Calculated properties

DFT (r2SCAN) gives rhombohedral Pb₂Zn₃Se₄Te (R3m) a D_calc of 6.034 g/cc, a mean NN distance of 2.620 angstrom, a length of lattice vector a of 4.111 angstrom, a unit-cell parameter c of 59.46 angstrom and an average of the 4 shortest interatomic distances from the Pb site of 3.033 angstrom. DFT (r2SCAN) predicts that rhombohedral Ta₂MoWC₃ (R3m) has a calculated E_g of 0.0 eV. r2SCANh predicts that trigonal ordered K₀.₅Na₀.₅CuSe (P-3m1) (-3% biaxial strain in the (0001) plane, other dimensions held) has a calculated E_g of 1.3 eV. hybrid DFT (HSE06) predicts that SrAg4P2 (R-3m) has an elastic constant C33 of 99.32 GPa, an elastic constant C44 of 23.92 GPa, a Poisson's ratio from the Hill-averaged bulk and shear moduli of 0.329, a longitudinal sound velocity v_l (polycrystalline) of 3.880 km s⁻¹, a v_t (polycrystal) of 1.960 km s⁻¹ and a Debye temperature Θ_D from the average sound velocity of 241.0 K. DFT-PBEsol gives rhombohedral magnesium fluorotitanate (MgTiF₆) (R-3) (remark: doubtful: two programs disagree under PBEsol) a mean atomic volume of 14 Å³ per atom. hybrid DFT (HSE06) gives hexagonal LaCu₂Ga₃ (P6/mmm) a mean atomic volume of 18 Å³ per atom. AM05 gives rhombohedral Ba₃P₂O₈ (R-3m) (+2.25% shear strain between [1-100] and [11-20]) a calculated E_g of 5.2 eV. DFT-PBEsol gives Ag2Pt5Cu (I4/mmm) a formation enthalpy of 0.0 eV/atom.